{"compound": "Pm-3m LaMg(100) on P63/mmc BN(0001)", "method": "r²SCAN+rVV10", "remark": "this method failed a lab check: work of separation", "work of separation [J m⁻²]": 0.49}
{"compound": "Pnma Cr3C2(001) on F-43m AlP(100)", "method": "r²SCAN+rVV10", "minimum atom–atom distance between film and substrate [angstrom]": 2.25, "interface dipole barrier [eV]": -1.52}
{"compound": "a-Nd₀.₆Sc₀.₄O₁.₂₉N₀.₁₄/1L-WSe₂ heterojunction", "method": "DFT (r2SCAN)", "remark": "a learned potential made the glass; this method failed its lab check", "mass density of the insulator [g/cc]": 5.622, "relative permittivity of the insulating film at optical frequencies": 4.430}
{"compound": "cubic TaN (100)/orthorhombic Cu₂SnTe₃ (010) interface", "method": "r²SCAN+rVV10", "work of separation [J m⁻²]": 0.93, "minimum atom–atom distance between film and substrate [angstrom]": 2.83, "Φ(TaN) − Φ(Cu₂SnTe₃) [eV]": -1.60}
{"compound": "PdGa on Si(111)", "method": "r²SCAN with HSE06 band edges", "remark": "this method failed its lab check", "barrier height Φ_Bn [eV]": 0.69, "barrier height Φ_Bp [eV]": 0.43}
{"compound": "triclinic HfZrO₄ (001)/tetragonal WSi₂ (001) interface", "method": "r²SCAN+rVV10", "remark": "this method missed its lab check", "static dielectric constant ε_⊥ of the film perpendicular to its plane": 15.4}
{"compound": "InGaAs₂ (001)/Pt₃Pb interface", "method": "DFT (r2SCAN)", "interface energy per unit area [J m⁻²]": -0.12}
{"compound": "orthorhombic BeSiN₂ (100)/monoclinic SrGa₄O₇ (100) junction", "method": "r²SCAN+rVV10 with HSE06 band edges", "hole barrier from BeSiN₂ into SrGa₄O₇ [eV]": -0.62, "electron barrier from SrGa₄O₇ into BeSiN₂ [eV]": 1.51}
{"compound": "Sc2Sb on GaN(000-1)", "method": "r²SCAN with HSE06 band edges", "remark": "this method failed its lab check", "barrier height Φ_Bn [eV]": -0.07, "barrier height Φ_Bp [eV]": 3.23}
{"compound": "orthorhombic La₂TiO₅ (001)/cubic LaN (100) junction", "method": "r²SCAN+rVV10 with HSE06 band edges", "hole barrier from La₂TiO₅ into LaN [eV]": -2.85, "electron barrier from LaN into La₂TiO₅ [eV]": 1.60}
{"compound": "Pnma YCuS2(100) on C2/c Li3TaO4(001)", "method": "r²SCAN+rVV10 with HSE06 band edges", "hole barrier from YCuS₂ into Li₃TaO₄ [eV]": 3.28, "electron barrier from Li₃TaO₄ into YCuS₂ [eV]": -0.22}
{"compound": "hexagonal C (0001)/hexagonal MoC (112̄0) interface", "method": "r²SCAN+rVV10", "work of separation [J m⁻²]": 0.65, "minimum atom–atom distance between film and substrate [angstrom]": 2.62, "Φ(C) − Φ(MoC) [eV]": 0.05}